Simulation summary

* a-InGaZnO (In:Ga:Zn = 10:1:1), In atom (neighbours O at 2.06, 2.07, 2.20 and 2.24 Å; nearest metal In at 2.98 Å; 1.99 Å from the defect) at an O vacancy holding one H (charge 0; as H on metal; the missing O was bonded to 4 In; nearest metals In at 1.9 Å, In at 2.0 Å, In at 2.5 Å, In at 2.9 Å and In at 4.1 Å): HSE06 on r2SCAN geometries (remark: not checked against measurements; a learned potential made the glass; it may ionize in a larger cell; this method's Ga and In couplings were 30 to 70% too small in two measured radicals; the isotropic part lacks core polarization; this form is never the stable one in HSE06) isotropic hyperfine constant A_iso of ¹¹⁵In 1754 MHz, ¹¹⁵In A-tensor principal value (smallest by absolute value) 1696 MHz, ¹¹⁵In hyperfine coupling tensor principal component (intermediate in magnitude) 1706 MHz, largest-magnitude principal value of the ¹¹⁵In hyperfine tensor 1862 MHz